Simulation summary

At the PBEsol on HSE06 geometries level, a Cr-on-Zr substitution in monoclinic zirconium(IV) oxide (P2$_1$/c) (charge +1, spin 1/2, about C1 symmetry, nucleus: O with 1 Cr at 1.84 Å and 2 Zr at 2.11 to 2.13 Å, 1.84 Å from the atom with the most spin) shows a ¹⁷O Fermi contact term of 2.57 MHz, a ¹⁷O anisotropic HFCC A$_{aniso}$ (A∥ = A$_{iso}$ + 2A_aniso) of -5.20 MHz, a ¹⁷O NQCC of -3.23 MHz and an atomic spin population (Voronoi partitioning) of -0.001 electrons.

At the DFT-HSE06 level, Si on Hf's site next to interstitial O in HfO2 (Pca21) (charge +1, spin 1/2, about C1 symmetry, nucleus: O with 1 O at 1.31 Å and 2 Hf at 2.25 to 2.26 Å, 1.31 Å from the atom with the most spin) (remark: the electron may be partly the host's own) shows a ¹⁷O Fermi contact term of -25.3 MHz, a ¹⁷O anisotropic HFCC A$_{aniso}$ (A∥ = A$_{iso}$ + 2A_aniso) of -54.2 MHz, a ¹⁷O NQCC of -15.4 MHz, a quadrupolar asymmetry parameter η$_Q$ of 0.74, an atomic spin population (Voronoi partitioning) of 0.293 electrons and a PAW-sphere s spin population of the atom of 0.005 electrons.

According to PBEsol on HSE06 geometries, Al on La's site next to interstitial O in hexagonal La2O3 (P-3m1) (charge +1, spin 1/2, about C1 symmetry, nucleus: O with 4 La at 2.36 to 2.41 Å and 1 O at 2.71 Å, 2.71 Å from the atom with the most spin) has a ¹⁷O Fermi contact term of -5.38 MHz, a ¹⁷O anisotropic HFCC A$_{aniso}$ (A∥ = A$_{iso}$ + 2A_aniso) of -8.00 MHz, a ¹⁷O NQCC of -0.60 MHz and an atomic spin population (Voronoi partitioning) of 0.050 electrons.

At the DFT-HSE06 level, a vacancy–N defect pair (Va$_{\mathrm{O}}$–N$_{\mathrm{O}}$) in periclase (magnesium monoxide) (charge 0, spin 1/2, about C2v symmetry, nucleus: O with 6 Mg at 2.09 to 2.13 Å, 2.09 Å from the atom with the most spin, mean of 4 alike) shows a ¹⁷O Fermi contact term of -16.2 MHz, a ¹⁷O anisotropic HFCC A$_{aniso}$ (A∥ = A$_{iso}$ + 2A_aniso) of -3.03 MHz, a ¹⁷O NQCC of -0.54 MHz, a quadrupolar asymmetry parameter η$_Q$ of 0.87, an atomic spin population (Voronoi partitioning) of 0.020 electrons and a PAW-sphere s spin population of the atom of 0.002 electrons.

At the DFT-HSE06 level, C on O's site next to S on O's site in alpha-quartz SiO2 (P3221) (charge +1, spin 1/2, about C1 symmetry, nucleus: O with 2 Si at 1.61 to 1.62 Å, 2.69 Å from the atom with the most spin) shows a ¹⁷O Fermi contact term of -5.67 MHz, a ¹⁷O anisotropic HFCC A$_{aniso}$ (A∥ = A$_{iso}$ + 2A_aniso) of -4.61 MHz, a ¹⁷O NQCC of -5.03 MHz, a quadrupolar asymmetry parameter η$_Q$ of 0.30, an atomic spin population (Voronoi partitioning) of 0.025 electrons and a PAW-sphere s spin population of the atom of 0.001 electrons.

At the DFT-HSE06 level, a Si–Ca defect pair (Si$_{\mathrm{Al}}$–Ca$_{\mathrm{Al}}$) in α-aluminum(III) oxide (charge +2, spin 1, about C1 symmetry, nucleus: O with 4 Al at 1.88 to 2.15 Å and 1 O at 2.13 Å, 7.14 Å from the atom with the most spin) shows a ¹⁷O Fermi contact term of -29.2 MHz, a ¹⁷O anisotropic HFCC A$_{aniso}$ (A∥ = A$_{iso}$ + 2A_aniso) of -40.3 MHz, a ¹⁷O NQCC of -8.44 MHz, a quadrupolar asymmetry parameter η$_Q$ of 0.39, an atomic spin population (Voronoi partitioning) of 0.489 electrons and a PAW-sphere s spin population of the atom of 0.011 electrons.

According to DFT-HSE06, a Rh-on-Ti substitution in antiferrodistortive strontium titanium trioxide (charge 0, spin 1/2, about C1 symmetry, nucleus: O with 2 Ti at 1.88 to 2.03 Å and 2 Sr at 2.65 to 2.69 Å, 4.25 Å from the atom with the most spin) (remark: some of the distortion may be the host's own) has a ¹⁷O Fermi contact term of -1.17 MHz, a ¹⁷O anisotropic HFCC A$_{aniso}$ (A∥ = A$_{iso}$ + 2A_aniso) of -1.49 MHz, a ¹⁷O NQCC of -1.07 MHz, a quadrupolar asymmetry parameter η$_Q$ of 0.03, an atomic spin population (Voronoi partitioning) of 0.008 electrons and a local p-channel spin population (PAW-sphere projection) of 0.007 electrons.

At the PBEsol on HSE06 geometries level, a N–Li defect pair (N$_{\mathrm{O}}$–Li$_{\mathrm{Zn}}$) in zincite (zinc monoxide) (charge -1, spin 1/2, about C3v symmetry, nucleus: O with 4 Zn at 1.95 to 1.99 Å, 3.28 Å from the atom with the most spin, mean of 6 alike) shows a ¹⁷O Fermi contact term of 2.31 MHz, a ¹⁷O anisotropic HFCC A$_{aniso}$ (A∥ = A$_{iso}$ + 2A_aniso) of -0.17 MHz, a ¹⁷O NQCC of 0.47 MHz and an atomic spin population (Voronoi partitioning) of -0.002 electrons.

According to r²SCAN on HSE06 geometries, a Sc-on-Hf substitution in zircon-type hafnium(IV) silicate (charge 0, spin 1/2, about C1 symmetry, nucleus: O with 1 Si at 1.61 Å and 2 Hf at 2.12 to 2.26 Å, 2.63 Å from the atom with the most spin) (remark: a lower, rearranged state exists; in a test radical the isotropic part was over 25% off the all-electron value) has a ¹⁷O Fermi contact term of -5.02 MHz and a ¹⁷O anisotropic HFCC A$_{aniso}$ (A∥ = A$_{iso}$ + 2A_aniso) of -9.39 MHz.

At the DFT-HSE06 level, a Mg–Fe defect pair (Mg$_{\mathrm{Ga}}$–Fe$_{\mathrm{Ga}}$) in β-gallium sesquioxide (charge 0, spin 2, on the Ga site with 6 O at a mean 2.00 Å and the Ga site with 6 O at a mean 2.00 Å, about C1 symmetry, nucleus: O with 2 Ga at 1.83 to 1.84 Å and 1 Fe at 1.97 Å, 1.97 Å from the atom with the most spin) shows a ¹⁷O Fermi contact term of -24.0 MHz, a ¹⁷O anisotropic HFCC A$_{aniso}$ (A∥ = A$_{iso}$ + 2A_aniso) of -3.11 MHz, a ¹⁷O NQCC of 5.93 MHz, a quadrupolar asymmetry parameter η$_Q$ of 0.05, an atomic spin population (Voronoi partitioning) of 0.134 electrons and a PAW-sphere s spin population of the atom of 0.012 electrons.

At the DFT-HSE06 level, Ga on Hf's site next to interstitial H in HfZrO4 (Pc) (polar orthorhombic phase, Hf and Zr in alternate (001) planes, charge -1, spin 1/2, about C1 symmetry, nucleus: O with 1 Ga at 1.99 Å, 2 Zr at 2.17 to 2.21 Å and 1 Hf at 2.23 Å, 1.99 Å from the atom with the most spin) (remark: this charge is never the stable one) shows a ¹⁷O Fermi contact term of -70.4 MHz, a ¹⁷O anisotropic HFCC A$_{aniso}$ (A∥ = A$_{iso}$ + 2A_aniso) of -8.69 MHz, an atomic spin population (Voronoi partitioning) of 0.061 electrons, a PAW-sphere s spin population of the atom of 0.008 electrons and a local p-channel spin population (PAW-sphere projection) of 0.042 electrons.

At the r²SCAN on HSE06 geometries level, a H–Al defect pair (H$_{\mathrm{i}}$–Al$_{\mathrm{Si}}$) in zirconium(IV) silicate (I4$_1$/amd) (charge -1, spin 1/2, about C1 symmetry, nucleus: O with 1 H at 0.98 Å, 1 Al at 1.78 Å and 2 Zr at 2.25 to 2.35 Å, 2.25 Å from the atom with the most spin) (remark: this charge is never the stable one; in a test radical the isotropic part was over 25% off the all-electron value) shows a ¹⁷O Fermi contact term of -0.43 MHz and a ¹⁷O anisotropic HFCC A$_{aniso}$ (A∥ = A$_{iso}$ + 2A_aniso) of -1.10 MHz.

At the DD-PBE0 on HSE06 geometries level, a vacancy–vacancy defect pair (Va$_{\mathrm{O}}$–Va$_{\mathrm{O}}$) in rutile germanium(IV) oxide (P4$_2$/mnm) (charge +1, spin 1/2, about C2h symmetry, nucleus: O with 3 Ge at 1.87 to 1.92 Å, 4.45 Å from the atom with the most spin, mean of 2 alike) shows a ¹⁷O Fermi contact term of -3.02 MHz, a ¹⁷O anisotropic HFCC A$_{aniso}$ (A∥ = A$_{iso}$ + 2A_aniso) of -0.45 MHz, a ¹⁷O NQCC of 7.96 MHz and an atomic spin population (Voronoi partitioning) of 0.003 electrons.

At the r²SCAN on HSE06 geometries level, a Co-on-Ti substitution in anatase (titanium(IV) oxide) (charge 0, spin 1/2, about C2v symmetry, nucleus: O with 1 Co at 1.88 Å and 2 Ti at 1.94 to 2.00 Å, 1.88 Å from the atom with the most spin, mean of 2 alike) (remark: a lower, rearranged state exists; in a test radical the isotropic part was over 25% off the all-electron value) shows a ¹⁷O Fermi contact term of -9.91 MHz and a ¹⁷O anisotropic HFCC A$_{aniso}$ (A∥ = A$_{iso}$ + 2A_aniso) of -7.38 MHz.

At the DFT-HSE06 level, O on P's site next to interstitial H in zinc-blende InP (F-43m) (charge +1, spin 1/2, about C3v symmetry, nucleus: O with 1 H at 0.99 Å and 3 In at 2.39 to 2.41 Å, part of the defect, 0.99 Å from the atom with the most spin) (remark: this charge is never the stable one) shows a ¹⁷O Fermi contact term of -124 MHz, a ¹⁷O anisotropic HFCC A$_{aniso}$ (A∥ = A$_{iso}$ + 2A_aniso) of -9.32 MHz, a ¹⁷O NQCC of -4.03 MHz, a quadrupolar asymmetry parameter η$_Q$ of 0.00, an atomic spin population (Voronoi partitioning) of 0.063 electrons and a PAW-sphere s spin population of the atom of 0.013 electrons.